{"compound": "hexagonal SmCo2Al3", "space_group": "P6/mmm", "system": "+0.5% (0001) biaxial strain", "method": "WC", "remark": "doubtful", "density of states within about 0.2 eV of the Fermi level [states/eV per atom]": 2.312, "spin polarisation near the Fermi level [%]": 72.16}